First-principles data

formula, space group, system, theory, remark, result
atomic H adsorbed on Al/Ni-terminated NiAl(110) precovered with 11.0 H per nm², -, supercell area of 1.64 nm², rev-vdW-DF2, -, "d_min(H–Ni), adsorbate H to surface Ni 1.75 Å; d_min(H–Al), adsorbate H to surface Al 1.84 Å"
"SiICH3(ads) → CH3(ads) + SiI(ads) on C54-TiSi2(131), Si/Ti-terminated, Miller indices referred to axes a < b < c", -, -, harmonic transition-state theory on r²SCAN+rVV10//rev-vdW-DF2, the same calculation in rev-vdW-DF2 missed its lab check on barriers, "log10 of the forward rate coefficient in s⁻¹ at 200 °C -2.6; log10 of the forward rate coefficient in s⁻¹ at 300 °C 0.1; log10 of the forward rate coefficient in s⁻¹ at 400 °C 1.9; log10 of the reverse rate constant in s⁻¹ at 300 °C, per site at unit coverages -3.2"
InGaZnO4 quenched into the amorphous state at 270 K ps⁻¹, -, "O atom (neighbours Zn at 1.93 Å (which has 4 O), Zn at 1.99 Å (5 O), Zn at 2.03 Å (6 O), In at 2.09 Å (5 O)), defect-free, melt-quenched sample 7, broadened by 1 eV, energy scale aligned to the experimental peak of ZnO", r²SCAN with half a core hole, not checked against measurements; a learned potential made the glass, "O K-edge XANES peak height (absolute cross section, peak 1 of 4) 1.06 Mb; oxygen K-edge photoabsorption cross section at peak 2 of 4 0.98 Mb; absolute height of the 3rd of 4 oxygen K-edge absorption peaks 0.92 Mb; O K-edge NEXAFS peak height (absolute cross section, 4th of 4 peaks) 0.45 Mb"
alpha-Al2O3, R-3c, "Te on O's site, net spin 0 μB at charge +2 and 1 μB at charge +1", HSE06, such values missed their lab check, "E_rel (q = +2, from the q = +1 geometry) 1.68 eV; mean number of phonons emitted (Huang–Rhys factor) on relaxing in charge state +2 from the charge +1 geometry 31; effective phonon energy ħΩ in charge state +2, along the +2/+1 configuration coordinate 46 meV; E_rel (q = +1, from the q = +2 geometry) 1.83 eV; mean number of phonons emitted (Huang–Rhys factor) on relaxing in charge state +1 from the charge +2 geometry 39; effective phonon energy ħΩ in charge state +1, along the +2/+1 configuration coordinate 40 meV"
a-GaZnO (Ga:Zn = 1:2), -, "Ga atom (bonded to 4 O; 2.45 Å from the defect) at interstitial H (charge -1; as a hydroxyl; nearest metals Ga at 2.5 Å, Zn at 2.6 Å, Ga at 2.7 Å, Zn at 2.7 Å and Zn at 2.7 Å)", LAK on r²SCAN geometries, "such values missed their lab check; a learned potential made the glass; metals trap two of the electrons, and in HSE06 such forms are almost never as stable as charge +1", C_Q(⁷¹Ga) 16.4 MHz
indium monophosphide, -, "point defect B_P, 1×10^20 uncharged defects per cm³, each with 2 unpaired electrons", HSE06 (partly with r²SCAN force constants) + T-matrix and Boltzmann transport, "the same calculation in r2SCAN missed its lab check; leaves out scattering by the defect's spin or reorientation; rough, as its electronic state depends on the k-points", lattice thermal conductivity κL at room temperature for a boundary mean free path of 20 nm 3.52 W/(m K); lattice thermal conductivity κL at room temperature for a boundary mean free path of 100 nm 6.78 W/(m K); lattice thermal conductivity κL at room temperature for a boundary mean free path of 1000 nm 10.9 W/(m K)
adsorbed HCO on Ru(0001) with preadsorbed O at 11.8 atoms/nm², -, supercell area of 1.02 nm², r²SCAN+rVV10//rev-vdW-DF2, the same calculation in rev-vdW-DF2 missed its lab check on clean surfaces; an adsorbed state may be short-lived, change in E_ads with respect to the pristine surface (positive = less strongly bound) 0.76 eV
gaseous MnCpF, -, name: (cyclopentadienyl)fluoromanganese, binary-encounter-Bethe (BEB) theory on G0W0 levels//ωB97X-D3(BJ), not checked against measurements, total electron ionization (EI) cross-section maximum 16.0 Å²; electron ionization (EI) cross-section peak energy 84 eV
cleavage of CH3CNCH3* into CH3NCCH2* and H* on Al/Cu-terminated η2-CuAl(001) (setting with b shortest and a longest), -, -, harmonic transition-state theory on RPBE//rev-vdW-DF2, -, "log10 of the forward rate coefficient in s⁻¹ at 200 °C 0.0; log10 of the forward rate coefficient in s⁻¹ at 300 °C 2.1; log10 of the forward rate coefficient in s⁻¹ at 400 °C 3.6; log10 of the reverse rate constant in s⁻¹ at 300 °C, per site at unit coverages 4.8"
"bare Si(111), with adatoms and rest atoms (2×2)", -, "In atom (in CH3In; bonded to C, and to 2 Si of the surface) of reacted InMe3 (split into CH3In (on Si) and 2 × CH3 (on Si)), coverage 0.65 per nm²", r²SCAN on r²SCAN+rVV10 geometries, the real surface's full reconstruction is left out; other products may be lower, "In Bader charge (ground state) 0.64 e; Bader charge on In in the core-hole state, including the charge of the hole 0.71 e; gain in QTAIM electron population of the adsorbate due to the core hole (exaggerates the charge transfer) 0.78"
SiH4* → SiH3* + H* step on Si-terminated t-WSi2(112) at a CH3 precoverage of 4.8 nm⁻², -, supercell area of 1.24 nm², rev-vdW-DF2, not checked against measurements, "energy change of the surface reaction, each species adsorbed on its own -0.29 eV"
"GeH2(SiH3)-H + CH3CO3H + HF in water, oxidation at the Ge-H bond (cluster model of SiGe)", -, "microsolvated by 3 additional waters, 1 M etchant with its components preassociated, oxidation in a single step", ωB97M-V/SMD//B3LYP-D4, "this method missed its lab check; probably too high, as this functional overestimates saddles with a long O-O bond", "ΔG(separated reactants → TS, 25 °C) for concerted formation of Ge–O and H–O and cleavage of Ge–H and O–O 130.7 kJ mol⁻¹"
Ta5N6, No. 193, "point defect Na_Ta, most favorable crystallographically distinct site", optB86b-vdW on r²SCAN geometries, not checked against measurements, heat of solution of sodium (references: bulk Na and bulk Ta) 0.33 eV
a-InGaO (In:Ga = 1:1), -, "O atom (bonded to 2 In and 1 Ga; 3.73 Å from the defect) at an O vacancy holding two H (charge 0; as two H on metals; the missing O was bonded to 3 Ga; nearest metals Ga at 1.6 Å, Ga at 2.1 Å, Ga at 2.4 Å, In at 3.3 Å and Ga at 3.4 Å)", HSE06 on r²SCAN geometries, such values missed their lab check; a learned potential made the glass; includes a lasting rearrangement of the glass, oxygen-17 quadrupolar coupling C_Q 4.96 MHz
3C-SiC, F-43m, "Co on Si's site, net spin 0 μB at charge +1 and 1 μB at charge 0", HISS, this method missed its lab check, (0/1+) charge transition level above the VBM 0.98 eV; donor ionization energy (0/1+) 1.77 eV
the reaction SiH(CH3)3* → SiH(CH3)2* + CH3* on Mo(110) precovered with 5.3 Br per nm², -, 1.12 nm² cell, optB88-vdW//rev-vdW-DF2, "the same calculation in rev-vdW-DF2 missed its lab check on clean surfaces' barriers; the layer rearranges into a higher form than its reference, and a lower one may exist; only an estimate, as no saddle converged; it binds differently on the clean surface", "transition-state energy relative to that on the clean surface, both referenced to the gas phase -0.10 eV"
amorphous Ga2O3, -, "O atom (bonded to 3 Ga; 3.83 Å from the defect) at interstitial H (charge -1; as a hydroxyl; nearest metals Ga at 2.4 Å, Ga at 2.4 Å, Ga at 2.5 Å, Ga at 3.0 Å and Ga at 3.2 Å)", r2SCAN, "not checked against measurements; a learned potential made the glass; metals trap two of the electrons; without the cell's charged background, about 0.2 eV higher per unit of positive charge; with the core hole its sign may differ", initial-state O 1s core-level shift (CLS) from the mean O binding energy in the defect-free film 0.41 eV; initial-state ΔBE(O 1s) vs. the same atom without the defect 0.18 eV
a-InGaO (In:Ga = 3:1), -, "O atom (bonded to 2 In and 2 Ga; to 1 In and 2 Ga without the defect; 2.97 Å from the defect) at an O vacancy (charge 0; the missing O was bonded to 3 In and 1 Ga; nearest metals Ga at 1.6 Å, In at 2.0 Å, In at 2.3 Å, In at 2.7 Å and Ga at 3.4 Å)", r2SCAN, not checked against measurements; a learned potential made the glass; it may ionize in a larger cell; with the core hole its sign may differ, initial-state O 1s core-level shift (CLS) from the mean O binding energy in the defect-free film -0.08 eV; initial-state ΔBE(O 1s) vs. the same atom without the defect 0.07 eV
non-crystalline In–Ga–Zn oxide with [In]:[Ga]:[Zn] = 1:2:1, -, "In atom (bonded to 4 O; 3.86 Å from the defect) at an O vacancy (charge 0; the missing O was bonded to 1 In and 2 Ga; nearest metals Ga at 1.5 Å, Ga at 1.8 Å, In at 2.9 Å, In at 2.9 Å and Zn at 3.2 Å)", r2SCAN, "such values missed their lab check, which had only other elements; a learned potential made the glass", QCC C_Q for In-115 193 MHz; quadrupolar asymmetry 0.72
"the aqueous cleavage of the Ge-Si bond of Ge(OH)-Si at a corner of a ten-atom cage cut from silicon and capped with H, as on a (111) face, with Si elsewhere (a cluster model of SiGe) by HF", -, "3 further explicit waters, etchant at 1 mol/L, direct path with no adduct", ωB97M-V/SMD//B3LYP-D4, this method missed its lab check; ωB97M-V's barriers for Ge and SiGe are far above those from measured etch rates, Gibbs free energy barrier at 25 °C (largest rise from the reactants or any preceding minimum) 152.4 kJ mol⁻¹; lg(k/s⁻¹) per bond from Eyring theory at 25 °C and c(etchant) = 1 mol/L -13.9; Eyring log(k2/M⁻¹ s⁻¹) per bond at 25 °C and infinite dilution -13.9
vapor-phase SiF2 insertion into a bond of Nb(CH3)3Cl2 producing Nb(SiClF2)(CH3)3Cl, -, -, ωB97X-D3(BJ), -, reaction entropy change ΔS at 298 K and a pressure of 1 bar -175.9 J/(mol K); zero-point vibrational energy contribution to the heat of reaction 7.6 kJ mol⁻¹
reaction CH3* → CH2* + H* on Si-terminated Mo3Si(110) precovered with 7.4 CH3 per nm², -, supercell area of 1.35 nm², rev-vdW-DF2, "this method missed its lab check on clean surfaces' barriers; the layer has a lower arrangement that the search missed; the barrier may be too high, as the path starts above the reactants' lowest state", "energy barrier for the surface reaction from the adsorbed initial state 1.03 eV; transition-state energy relative to that on the clean surface, both referenced to the gas phase 0.91 eV"
"hydroxylated monoclinic HfO2(-111), with 2.3 terminal OH and 2.3 bridging OH per nm², after adding 6.1 HF per nm²", -, "one impact of a neutral 25 eV Ar atom, incidence along the normal, b = 1.56 Å to H at height 0.9 Å above the top and b = 1.62 Å to H at height 0.8 Å above the top, aimed 0.1 Å from the highest Hf atom, slab at 0 K, depths referenced to the host's highest atom, positive below, negative above", r²SCAN molecular dynamics, "one trajectory, not a mean", depth of the incident particle at 1.2 fs -3.43 Å; depth of the incident particle at 7.1 fs -2.78 Å; depth of the incident particle at 13 fs -2.14 Å; depth of the incident particle at 19 fs -1.52 Å; depth of the incident particle at 22.9 fs -1.19 Å; depth of the incident particle at 28.7 fs -0.85 Å
reaction Rh(EtCp)(chd)* → Rh(cyclo[CH2CHCHCHCHCH])(EtCp)* + H* on Rh(111) precovered with 7.6 CO per nm², -, "1.57 nm² cell, chd: 1,3-cyclohexadiene", optB88-vdW//rev-vdW-DF2, the same calculation in rev-vdW-DF2 missed its lab check on clean surfaces' barriers; any barrier to entering the layer is left out, transition-state energy relative to the gas-phase reactant -1.55 eV
α-tin(II) oxide, No. 129, "Y_Sn-Y_Sn, charge +2, atom: Y with 5 O at 2.12 to 2.25 Å, part of the defect", r²SCAN ΔSCF, "such values missed their lab check, which had only other elements", "Y 3d BE shift due to initial-state effects, relative to the Y-on-Sn defect at q = +1 -0.97 eV"
diffusion of the interstitial H along the (101)[010] symmetric tilt grain boundary in θ-CuAl2, -, -, PBEsol, not checked against measurements; a lower structure of the clean boundary exists, "migration energy along [010] 0.56 eV; migration energy along [-101] 0.56 eV; excess migration barrier over bulk for the easiest direction 0.56 eV; migration barrier in the easiest direction minus the bulk's, plus the segregation energy 0.48 eV"
hexagonal La2O3, P-3m1, "Cr on La's site, net spin 2 μB at charge +1 and 3 μB at charge 0", HISS, such values missed their lab check, FWHM at 0 K of the luminescence from electron capture by a centre of charge +1 0.66 eV
bare RuAl(110), -, "surface Al atom (bonded to 6 Ru and 4 Al, and to 2 C of the adsorbate; 0.2 Å below the adsorbate-free surface's top heavy atom) beside intact adsorbed (benzene)(1,3-cyclohexadiene)ruthenium, coverage 1.00 per nm²", r²SCAN+rVV10, "partly dissociated, with a bond stretched by over 18%; at best metastable, as a reacted form is lower", shortest Al–Ru bond length 2.45 Å; longest Al–Ru bond 2.59 Å; min. Al-Al bond distance 2.85 Å; longest Al-Al bond distance 2.95 Å; minimum Al–C bond distance to the adsorbed species 2.22 Å; longest Al–C bond length to the adsorbate 2.24 Å
tantalum monoarsenide, No. 109, "suspended (001)-oriented film, 2.34 nm in thickness,, asymmetric slab of 16 atomic layers, Ta-terminated top surface", r2SCAN, "a lower magnetic state may have been missed; the relaxation wasn't fully converged; magnetic here, unlike the bulk, perhaps spuriously", highest atom-resolved magnetic moment 0.81 μB; lowest signed atom-resolved magnetic moment (positive along the largest moment) -0.03 μB; sum of local magnetic moments per 16-atom cell 0.84 μB
"Si-C bond rupture in the Si(OH)3-CH2F model cluster by HF(aq), representing a pristine or plasma-processed low-k film", -, "associative pathway, 3 additional explicit waters, etchant concentration 1 mol/L", r²SCAN-D4/SMD//B3LYP-D4, this method missed its lab check, Gibbs free energy barrier at 25 °C (largest rise from the reactants or any preceding minimum) 132.5 kJ mol⁻¹; lg(k/s⁻¹) per bond from Eyring theory at 25 °C and c(etchant) = 1 mol/L -10.4
ordered Hf0.5Zr0.5O2, No. 7, "Y_Hf-Ga_Hf, polar orthorhombic phase, Hf and Zr in alternate (001) planes, charge -1, spin 1/2, about C1 symmetry, nucleus: O with 1 Zr at 2.06 Å, 1 Hf at 2.10 Å and 1 Y at 2.15 Å, 2.92 Å from the atom with the most spin", PBEsol on HSE06 geometries, "a lower, rearranged state exists", a_iso(¹⁷O) -2.93 MHz; anisotropic ¹⁷O hyperfine coupling constant b (A∥ = a + 2b) -5.69 MHz; electric quadrupole interaction constant eQV_zz/h of O-17 1.44 MHz; Voronoi spin population of the atom 0.036 electrons
loss of C6H6 from Cr(C6H6)(CO)3 to give Cr(CO)3 in the gas phase, -, -, r²SCAN-D4//ωB97X-D3(BJ), not checked against measurements; the double hybrid and the other functionals disagree; a ground state's spin is unsure, dissociation energy at 0 K 3.13 eV